DFT results

Ru2Ni (#164), silver substituting for nickel (Ag_{Ni}), x_Ag = 25% by LDA → DOS near E_F (about ±0.4 eV) 1.196 states/eV per atom
SrFePdGe2(100) surface (#119), 4.2 Å slab by PBEsol → surface formation energy 1.21 J m-2
L21 NbNi2Al, molybdenum substituting for niobium (Mo_{Nb}), 1 out of 8 by r2SCAN → DOS near E_F (about ±0.4 eV) 0.630 states/eV per atom
ZrTi3Te4P2, freestanding sheet by PBEsol → heat of formation -0.98 eV per atom
Li2CdZnP2 (#160), aluminum substituting for zinc (Al_{Zn}), biaxial ε_∥ = +2% in (0001) ({111} in cubic indices), 1/4 substitution by AM05 → computed largest energy gap near the Fermi level 1.008 eV, computed occupied-unoccupied gap 0.000 eV
KNa2N9 (C2/m) by LDA → average volume per atom 14.4 A^3/atom
dhcp Co(0001) surface (#194), 14.1 Å slab by PBEsol → DOS near E_F (about ±0.2 eV) 0.899 states/eV per atom, electron spin polarization in an energy window around E_F -64.53 %, largest on-site spin moment 1.763 μ_B
ordered SnSe0.25S1.75 (#156), freestanding sheet, 2-layer by PBE+D3(BJ) → computed smallest direct gap 1.347 eV
TaW3Mo2 (Amm2) by SevenNet-0 (machine-learned potential) → B_0 276 GPa
double perovskite Sr2LiReO6 (#225) by PBE → electron effective mass 0.96 m0
zinc-blende GaN (F-43m) by HSE06 → computed smallest direct gap 2.790 eV; vs measured: band gap 3.3 eV (zincblende, low temperature)
GaAlN2 (P3m1) by PET-OMat-S+D3(BJ) (machine-learned potential) → average volume per atom 11.0 A^3/atom
WSSe (#160) by SevenNet-0+D3(BJ) (machine-learned potential) → average volume per atom 18.5 A^3/atom
LaSO(110) surface (#64), 8.0 Å slab by HSE06@PBE → electron affinity 1.21 eV
PdAuSn8(010) surface (#21), 17.7 Å slab by RPBE → computed electronic band gap 0.00 eV
alpha-Sn(111) surface, 11.3 Å thick hydrogen-passivated film by PBE → ionization energy 4.51 eV
Mg4AlSb (#166), neutral antimony antisite on the magnesium site (Sb_{Mg}) (10-fold site), 24-atom host supercell, chemical potentials taken from the elemental phases by PBEsol (remark: doubtful) → ΔE_f 0.21 eV
TiNbO4 (Cmmm), (010) surface, 6.8 Å film by PBEsol → surface formation energy 0.64 J m-2
ordered Ge0.5Si0.5O2 (#7) by PBEsol → unit-cell edge length a 5.044 Å, lattice constant b 7.073 Å, c-axis lattice parameter 5.156 Å, D_calc 2.974 g/cm3, mean nearest-neighbour distance 1.665 Å, cell angle beta (conventional cell) 90.54 deg
CdPbO2 (#11) by SCAN → computed smallest direct gap 1.219 eV
Mo6PtAl (Pm-3) by r2SCAN → unit-cell edge length a 4.972 Å
Ti2Si3C5 (R3m), N substituting for C (site 3 of 5), 6.67% N by HSE06 → computed largest energy gap near the Fermi level 1.114 eV, computed occupied-unoccupied gap 0.176 eV, total magnetization of the cell 1 μ_B, largest on-site spin moment 0.171 μ_B
Hf2NbCN2 (P3m1), neutral C interstitial, 24-atom cell by r2SCAN → DOS near E_F (about ±0.4 eV) 0.274 states/eV per atom
ordered CdTe0.75S0.25 (#215) by LDA → ΔH_mix relative to CdS (F-43m) and CdTe (F-43m) 26.72 meV atom⁻¹
TaSi(0001) surface (#194), 19.7 Å slab by PBEsol (remark: doubtful: it includes the strain energy of another functional's geometry) → surface formation energy 1.35 J m-2
TiMoTe4 (#187) by PBE → DOS near E_F (about ±0.4 eV) 0.417 states/eV per atom
ordered Sn0.25Si0.75(010) surface (#42), 14.5 Å thick hydrogen-passivated film by optB88-vdW → electron affinity 3.90 eV
tetradymite-type Sb2SeTe2 (R-3m), neutral Sb vacancy, 35-atom cell, from the pure elements by r²SCAN+D3(BJ) (remark: doubtful: it includes the strain energy of another functional's geometry) → ΔE_f 1.66 eV
In2Sb2SeTe5 (#8), bismuth substituting for tellurium (Bi_{Te}) (site 4 of 5), x_Bi = 20% by PBEsol+D3(BJ) → DOS near E_F (about ±0.4 eV) 0.370 states/eV per atom
FeGa3 (#136) by revPBE → computed largest energy gap near the Fermi level 0.466 eV, computed occupied-unoccupied gap 0.466 eV
ScZn2Te3H(11-20) surface (#187), 7.8 Å slab by r2SCAN (remark: doubtful: it includes the strain energy of another functional's geometry) → surface formation energy 0.00 J m-2
MgZnBr3Cl (#2) by PBE+D3(BJ) → ΔH_mix relative to MgZnCl4 (C2/m) and MgZnBr4 (C2/m) 9.874 meV atom⁻¹